Simulation summary

* vacuum-separated Hf0.5Zr0.5O2 (-101) slab containing 8 cation layers and constructed from the monoclinic structure (space group P21/c), Hf and Zr ordered on alternate planes, bare 1×2 slab: one-shot HSE06 on r²SCAN+rVV10 orbitals and geometries (remark: this method missed its lab check; the k-mesh can miss a band edge) E_vac − E_VBM(bulk) averaged over both surfaces 7.43 eV